Simulation summary

| crystal | symmetry | system | functional | remark | result |
|---|---|---|---|---|---|
| ordered SnS<sub>1.5</sub>Se<sub>0.5</sub> | P3m1 | substitutional Cl impurity at the S site (ClS) (site 4 of 6), 1 of 18 replaced | DFT-LDA | - | calculated max. energy gap near E<sub>F</sub> 0.258 eV; calculated occupied-unoccupied gap 0.000 eV |
| B2 CoAl | Pm-3m | Ni substituting for Co, 1 in 16 | r2SCAN meta-GGA | - | substitution energy 0.0 eV |
| ordered Na<sub>0.75</sub>Li<sub>0.25</sub>HSe | P2 | - | HSE06 hybrid DFT | - | formation energy from the elements -0.7 eV/atom |
| Ni<sub>2</sub>RhFe | I4/mmm | - | DFT (PBEsol) | - | lattice constant a 3.565 Å; unit-cell parameter c 7.287 Å; ρ<sub>calc</sub> 9.901 g/cm^3; average nearest-neighbor distance ⟨d<sub>NN</sub>⟩ 2.521 Å; shortest nearest-neighbor distance 2.521 Å |
| IrMgLi<sub>2</sub> | P-43m | substitutional Ca impurity at the Mg site (CaMg) (next to 4 Ir, 4 Li and 6 Mg), 1 of 8 replaced | PET-OMat-S (machine-learned potential) | - | substitution energy 0.4 eV |
| Ta5Mo3 | I4mm | Zr substituting for Ta (site 1 of 4), 1 in 20 | HSE06 hybrid DFT | doubtful: it includes the strain energy of another functional's geometry | substitution energy 0.8 eV |
| SnMg<sub>3</sub>Se<sub>4</sub> | I-42m | (100)-oriented surface, thickness t = 12.3 Å | r²SCAN+D3(BJ) | - | ionization energy 5.7 eV |
| Ni<sub>4</sub>Ti<sub>5</sub>P<sub>4</sub> | P-1 | - | PBEsol+DMFT | - | maximum long-time d-shell magnetic moment in the paramagnetic phase 0.145 μB; max. d-shell μ<sub>inst</sub> 1.628 μB |